{"formula": "a CuInP2S6-type monolayer of AgLaP2S6", "case": "uniform polarization reversal at fixed lattice, at the transition state", "xc": "r2SCAN+rVV10", "remark": "not checked against measurements", "Ag-S distance for Ag with 6 neighbors [Å]": 2.77, "La-S distance for La with 6 neighbors [Å]": 2.91}